Formula & Symmetry & System & Theory & Remark & Result \\
\hline
amorphous 5:1:3 indium-gallium-zinc oxide & - & O atom (bonded to 3 In and 1 Zn; 2.94 Å from the defect) at an O vacancy holding one H (charge +1; as H on metal; the missing O was bonded to 2 In and 2 Zn; nearest metals Zn at 1.8 Å, In at 2.2 Å, In at 2.2 Å, Zn at 2.9 Å and Zn at 3.5 Å) & LAK on r²SCAN geometries & such values missed their lab check; a learned potential made the glass & quadrupole coupling C_Q of ¹⁷O 2.55 MHz \\
amorphous indium gallium oxide with an atomic In:Ga ratio of 3:1 & - & O atom (bonded to 3 In and 1 Ga; 2.47 Å from the defect) at interstitial H (charge +1; as a hydroxyl; nearest metals Ga at 2.5 Å, In at 2.5 Å, In at 2.6 Å, In at 2.6 Å and In at 3.1 Å) & LAK on r²SCAN geometries & such values missed their lab check; a learned potential made the glass & quadrupole coupling C_Q of ¹⁷O -2.61 MHz \\
h-BN & P63/mmc & O–vacancy defect pair (ON–VB), at the measured lattice, charge 0, spin 1, about C2v symmetry, nucleus: N with 3 B at 1.44 to 1.45 Å, 2.37 Å from the atom with the most spin, mean of 2 alike & PBEsol on HSE06 geometries & - & isotropic ¹⁴N hyperfine coupling a 6.14 MHz; axial ¹⁴N hyperfine coupling b (A∥ = a + 2b) 1.63 MHz; quadrupole coupling eQVzz/h of ¹⁴N -0.14 MHz; net spin on the atom (in its Voronoi cell) 0.050 electrons \\
bare Cu(110) & - & N atom (in H3N2; bonded to 2 H and N, and to Cu of the surface) of the adsorbed product of the step N2H4 → NHNH2* + H* (N2H4 dissociates at a bond to H), coverage 0.93 per nm² & r²SCAN on r²SCAN+rVV10 geometries & the product may have lower forms & Bader charge of N (ground state) -0.82 e; Bader charge of N (with the core hole, counting its charge) -0.98 e; adsorbate's gain of Bader electrons with the core hole (which overstates the charge transfer) 0.56 \\
adsorbate-free (111) surface of CoSi2 with Si/Co/Si as its top three atomic layers & - & surface Co atom (bonded to 7 Si, and to Al of the adsorbate; 0.6 Å below the adsorbate-free surface's top heavy atom) beside intact adsorbed AlMeCl2, coverage 0.91 per nm² & r²SCAN ΔSCF on r²SCAN+rVV10 geometries & its lab check passed, but had no case like this; at best metastable, as a reacted form is lower & core-level Co 2p3/2 binding-energy shift (relative to the substrate's own line) 0.16 eV; initial-state part of the Co 2p3/2 shift (relative to the substrate's own line) 0.18 eV; final-state (screening) part of the Co 2p3/2 shift (relative to the substrate's own line) -0.02 eV \\
borophosphosilicate glass (BPSG) with 3 B and 2 P atoms per 14 Si atoms (Si28B6P4O75 cell) & - & reaction Si-O + CH3OH → Si-OCH3 + H-O of one molecule with one Si-O bond, at one 1.64 Å bond picked for a low product, with the attacked Si bonded to 4 O, and the leaving O to 1 P and 1 Si at an angle of 137° to the bond, at the transition state & r²SCAN+rVV10 & the glass is a bond-switching model & imaginary wavenumber with the rest of the glass held still 66 cm-1; distance from the attacked Si to the leaving O 2.14 Å; distance from the attacked Si to the molecule's O 1.77 Å; distance from the molecule's O to the transferred H 1.05 Å; distance from the leaving O to the transferred H 1.41 Å \\
shorted metal/Zn0.67Mg0.33O/metal structure ((0001)-oriented wurtzite film, Hf(0001) electrodes) & - & 8 cation planes thick, ordered alloy with zigzag chains of the rarer cation, hcp Hf strained to fit the film, single domain, at the interface that the polarization points toward & r²SCAN+rVV10 & not checked against measurements; an interface reacted; the film reconstructed here & distance from the film's outermost cations to the electrode's first plane 2.43 Å; buckling of the electrode's first plane 0.09 Å; Bader charge of the nearer half of the electrode 19.36 e/nm²; mean Bader charge of the film's outermost O -1.48 e; greatest height of the film's O beyond its outermost cations 3.72 Å \\
Cu substituting for Mo at the coincidence interface of tetragonal MoSi2(110) with Ta-terminated WC-type TaN(0001) & - & most stable site, one solute atom per 0.71 nm², matched at 4:9 surface cells, rotated by 0.1°, TaN strained by 2.8% and 2.5% & r²SCAN & an idealized interface, with no sites tried inside the TaN & shortest Cu-Si distance from the solute 2.31 Å; shortest Cu-Ta distance from the solute 2.66 Å; shortest Cu-Mo distance from the solute 2.90 Å; Bader charge of the Cu solute -0.51 e; Hirshfeld magnetic moment of the Cu solute 0.00 μB; Voronoi volume of the Cu solute 13.3 Å³ \\